First-principles data

The (010) surface of TaWN2 [Cm] (7.6 Å film) was studied in DFT-PBEsol, where its electronic density of states near the Fermi level (within about 0.2 eV) equals 0.363 states/eV per atom.
The (010) surface of Sn<sub>2</sub>PbSi [P2<sub>1</sub>/m] (4.4-Å-thick slab) was studied in DFT (LDA), where its electronic density of states near the Fermi level (within about 0.2 eV) equals 0.440 states/eV per atom.
ordered In<sub>0.5</sub>Al<sub>0.5</sub>N [R-3m] was studied in DFT-PBE, where its a-axis length equals 3.102 Å, its unit-cell parameter c equals 15.40 Å, its density equals 6.591 g cm⁻³, its mean NN distance equals 2.158 Å and its minimum nearest-neighbour distance equals 2.108 Å.
Within DFT (LDA), the (11-20) surface of TiMoC [P3m1] (7.5 Å film) is found to have a workfunction of 3.83 eV.
Within DFT-PBE, a neutral N vacancy (site 4 of 4) in Sc5InN6 [Cmmm] (24-atom cell, from the pure elements) is found to have an energy of formation of 1.77 eV.
The (11-20) surface of ScCu<sub>2</sub>GaO<sub>4</sub> [P-3m1] (6.2-Å-thick slab) was studied in DFT-r2SCAN, where its ionization potential (IP) equals 4.49 eV.
Within PBE+D2, 3R-MoSSe (remark: doubtful: it includes the strain energy of another functional's geometry) is found to have an enthalpy of formation of -0.78 eV atom⁻¹.
The (0001) surface of SiSn [P63/mmc] (6.9 Å film, hydrogen-capped) was studied in TPSS, where its ionization potential (IP) equals 4.75 eV.
Within DFT-HSE06, TiV<sub>2</sub>MoO<sub>10</sub> [P4mm] is found to have a theoretical largest E<sub>g</sub> near the Fermi energy of 2.571 eV and a theoretical ε(lowest unoccupied) − ε(highest occupied) of 2.571 eV.
Within DFT-PBE, H substituting for C (next to 4 C) in SiC [Pmm2] (under +2.4% of biaxial strain in the (010) plane, 1 in 16) is found to have an a-axis length of 2.970 Å, a b-axis length of 6.654 Å, a unit-cell parameter c of 4.484 Å, a ⟨d⟩ from the doped site to its 4 NNs of 2.030 Å and an atomic volume change ΔΩ/Ω<sub>0</sub> of -0.441 %.
ruthenium dioxide [P4<sub>2</sub>/mnm] was studied in DFT-PBE, where its electronic density of states near the Fermi level (within about 0.2 eV) equals 0.596 states/eV per atom.
Pt5PdSi3 [C2] was studied in PET-OMat-S (machine-learned potential), where its B<sub>0</sub> equals 191 GPa.
Within DFT-PBE, the (001) surface of lacunar spinel Mo<sub>4</sub>GaS<sub>8</sub> [F-43m] (9.8-Å-thick slab) is found to have an electronic density of states near the Fermi level (within about 0.2 eV) of 0.308 states/eV per atom, a spin polarization near E<sub>F</sub> of -6.15 % and a maximum atom-resolved spin moment of 0.143 μB.
BiSbTe3 [P21/m] was studied in DFT (LDA) (remark: doubtful: it includes the strain energy of another functional's geometry), where its enthalpy of formation equals -0.15 eV atom⁻¹.
InGaPAs [P3m1] was studied in DFT-PBEsol, where its enthalpy of formation equals -0.25 eV atom⁻¹.
Ag6AsPO8 [P23] was studied in DFT-PBEsol (remark: doubtful), where its electronic density of states near the Fermi level (within about 0.4 eV) equals 0.073 states/eV per atom.